Task: estimate the r2SCAN+U result for Fe4 Mo6 O24 Zn3 [P1̄, #2].
Answer: average atomic basin volume of zinc from Bader analysis 10.3 Å3, average atomic basin volume of iron from Bader analysis 9.6 Å3, average atomic basin volume of molybdenum from Bader analysis 11.2 Å3 and average atomic basin volume of oxygen from Bader analysis 15.3 Å3

Q: What does r2SCAN+rVV10 give for Cd2 Rb2 S1 Te2 [C2/m, #12]?
A: The hole mass along the b-axis is 0.33 m_e, the valence-band hole effective mass at an angle of 9° to the reciprocal axis c* is 2.9 m_e and the mh at 9° to [100] is 4.5 m_e.

Task: estimate the r2SCAN+rVV10 result for KNaPo [Pnma].
Answer: minimum sodium–polonium bond distance d_min 3.18 Å and minimum potassium–polonium bond distance d_min 3.60 Å

Q: What does r2SCAN give for Mn2 Mo1 Pt9 [P4/mmm, #123]?
A: The saturation magnetization is 0.68 T and the spin polarisation P(EF) is 16 %.

Q: What does r2SCAN+U give for F8 Ni3 Tl2 [C2/m, #12]?
A: The F 2p orbital occupancy per atom is 5.7 and the normalized first moment of the occupied F 2p projected density of states about the VBM is -3.40 eV.

Q: What does r2SCAN+U shifted to the HSE06 gap give for InU3O10 [P-1]?
A: The refractive index at 589 nm for light polarized at 48° to a is 2.09, the refractive index at 589 nm for light polarized at 42° to b is 2.12 and the refractive index at 31° from [001] at a wavelength of 589 nm is 2.19.

Task: estimate the r2SCAN result for Nb5 O9 [P1̄, #2].
Answer: minimum niobium–oxygen bond distance d_min 1.89 Å

Q: What does r2SCAN give for Al1 B3 F2 O6 Sr1 [P2₁/c, #14]?
A: The m*_DOS (electrons) is 0.59 m_e, the effective DOS Nc (T = 300 K) is 1.1e+19 per cm³, the splitting between the lowest and second-lowest conduction bands is 0.65 eV, the effective hole mass is 32 m_e, the hole density-of-states effective mass is 23 m_e and the valence-band effective DOS at room temperature is 2.8e+21 per cm³.

Q: What does r2SCAN+rVV10 give for Cd1 Rb1 S3 Sc1 [P2₁/m, #11]?
A: The average atomic basin volume of rubidium from Bader analysis is 27.8 Å3, the average atomic basin volume of cadmium from Bader analysis is 18.0 Å3, the average atomic basin volume of scandium from Bader analysis is 10.5 Å3 and the average atomic basin volume of sulfur from Bader analysis is 31.5 Å3.

Q: What does r2SCAN give for kappa-phase Hf₉Mo₄S?
A: The average atomic basin volume of hafnium from Bader analysis is 18.6 Å3, the average atomic basin volume of molybdenum from Bader analysis is 21.8 Å3 and the average atomic basin volume of sulfur from Bader analysis is 21.5 Å3.

Q: What does r2SCAN give for Sc3SiSe [P21/m]?
A: The bulk modulus B is 71 GPa.

Task: estimate the r2SCAN result for Ga2 Pd1 Sc5 [I4/mcm, #140].
Answer: imaginary part of the interband dielectric function at 3 eV 8.0 and imaginary part of the interband dielectric function at 5 eV 6.3

Q: What does r2SCAN give for Cu3 Ni2 Sc1 [P6/mmm, #191]?
A: The reflectance at 450 nm is 59 %, the reflectance at 550 nm is 58 %, the reflectance at 633 nm is 55 % and the reflectance at 650 nm is 57 %.

Task: estimate the r2SCAN result for Am1 K2 O12 P4 [I4̄, #82].
Answer: m*_DOS (electrons) 0.33 m_e, effective DOS Nc (T = 300 K) 4.7e+18 per cm³, ΔE to next CB (same spin) 1.40 eV, ΔE from CBM to opposite-spin CBM 0.10 eV, hole density-of-states effective mass 22 m_e and valence-band effective DOS at room temperature 2.5e+21 per cm³

Q: What does r2SCAN+rVV10 give for C₁₈H₂₆Cl₂N₂ [P1̄, #2]?
A: The average atomic basin volume of carbon from Bader analysis is 9.4 Å3, the average atomic basin volume of hydrogen from Bader analysis is 6.1 Å3, the average atomic basin volume of nitrogen from Bader analysis is 13.6 Å3 and the average atomic basin volume of chlorine from Bader analysis is 35.9 Å3.

Q: What does r2SCAN give for Ag1 Ga5 Sc6 [Cmmm, #65]?
A: The plasma energy is 2.57 eV, the rms band velocity at the Fermi level is 3.08 ×10⁵ m/s, the ρλ is 25.0 ×10⁻¹⁶ Ω m², the minimum plasma energy ħω_p is 2.43 eV, the largest intraband plasma frequency is 2.69 eV and the ρλ along the most favorable axis is 23.7 ×10⁻¹⁶ Ω m².

Task: estimate the r2SCAN result for Ni3IrPt4 [I4/mmm] (remark: metallic, and in good metals electrons carry most of the heat).
Answer: Pugh's ductility index (B/G) 2.31, longitudinal wave velocity 4.73 km/s, transverse wave speed cT 2.48 km/s, average sound speed v_avg 2.77 km/s, θ_Debye 346 K and lower limit of lattice thermal conductivity 0.95 W/mK

Task: estimate the r2SCAN result for Fe17 Th2 [R3̄m, #166].
Answer: average Th Bader charge 1.58 e and average Fe Bader charge -0.19 e

Q: What does r2SCAN+rVV10 shifted to the HSE06 gap give for CsAgMgTe2 [I-4m2]?
A: The no(589 nm) is 2.61 and the refractive index along the c axis at 589 nm is 2.59.

Task: estimate the r2SCAN+rVV10 result for Br8 Cl2 Sr5 [P4/n, #85].
Answer: average electron effective mass 0.76 m_e

Q: What does HSE06 give for As1 Cs1 K1 P2 [Fmmm, #69]?
A: The computed VBM–CBM gap is 1.28 eV.

Task: estimate the r2SCAN result for SrLaAlO₄ (LSAO) [I4mm, #107].
Answer: Sr-site Vzz -2.96 ×10²¹ V/m², η of the EFG at Sr 0.00, abs(CQ) for Sr 21.9 MHz, highest nuclear quadrupole resonance frequency of strontium 3.64 MHz, La-site Vzz -10.0 ×10²¹ V/m² and η of the EFG at La 0.00

Task: estimate the r2SCAN result for Au1 La1 Pd1 Sn1 [P6₃mc, #186].
Answer: imaginary part of the interband dielectric function at 3 eV 11 and imaginary part of the interband dielectric function at 5 eV 8.9

Q: What does r2SCAN shifted to the HSE06 gap give for Be1 H12 N6 Na4 [Fdd2, #43]?
A: The refractive index in the long-wavelength limit is 1.58, the optical dielectric constant is 2.48, the index of refraction at 589 nm is 1.60, the static electronic birefringence is 0.007, the birefringence value (Δn) at λ = 589 nm is 0.010 and the Abbe value is 31.

Task: estimate the r2SCAN result for Ti3TaC4 [Cmmm].
Answer: imaginary part of the interband dielectric function at 0.5 eV 8.2, imaginary part of the interband dielectric function at 0.75 eV 6.7, imaginary part of the interband dielectric function at 1 eV 7.1, imaginary part of the interband dielectric function at 1.25 eV 7.5, imaginary part of the interband dielectric function at 1.5 eV 7.9 and imaginary part of the interband dielectric function at 2 eV 12

Q: What does r2SCAN give for Ag₂GeF₆ (silver hexafluorogermanate) [P2₁/c, #14]?
A: The electron effective mass at 16° from the normal to the bc plane is 0.53 m_e and the effective electron mass m*e (⊥ to that direction) is 0.48 m_e.

Q: What does r2SCAN give for N1 Si1 V3 [Cmcm, #63]?
A: The G-modulus is 120 GPa, the Young's modulus is 308 GPa, the Poisson's ratio (μ) is 0.28, the density ρ is 5.76 g/cm3, the K is 235 GPa and the elastic anisotropy index Aᵁ is 0.62.

Task: estimate the r2SCAN result for Ni1 Pd2 Zr1 [P4/mmm, #123].
Answer: plasma energy 2.52 eV, rms band velocity at the Fermi level 3.96 ×10⁵ m/s, ρλ 41.8 ×10⁻¹⁶ Ω m², minimum plasma energy ħω_p 2.45 eV, largest intraband plasma frequency 2.65 eV and ρλ along the most favorable axis 36.8 ×10⁻¹⁶ Ω m²

Q: What does r2SCAN give for Al5 Ba1 [P6/mmm, #191]?
A: The C_abs/V of a small sphere in water (400–700 nm) is 9.3 μm²/μm³ and the C_abs/V of a small sphere in water (700–1350 nm) is 4.0 μm²/μm³.

Q: What does r2SCAN shifted to the HSE06 gap give for F6 Li1 Np1 [Fm3̄m, #225]?
A: The direct-transition absorption onset at α = 10 × 10⁴ cm⁻¹ is 6.29 eV, the direct absorption coefficient at 589 nm is 0.00 per μm and the ideal solar cell efficiency for a 0.5 μm thick absorber with direct absorption only is 0.3 %.

Task: estimate the r2SCAN result for Ba6 In1 Mg5 [Immm, #71].
Answer: plasma energy 2.80 eV, rms band velocity at the Fermi level 3.99 ×10⁵ m/s, ρλ 26.7 ×10⁻¹⁶ Ω m², minimum plasma energy ħω_p 2.49 eV, largest intraband plasma frequency 2.97 eV and ρλ along the most favorable axis 24.7 ×10⁻¹⁶ Ω m²

Task: estimate the r2SCAN result for Hf1 Sb1 Zr1 [Pnma, #62].
Answer: DOS at EF 0.75 per eV per atom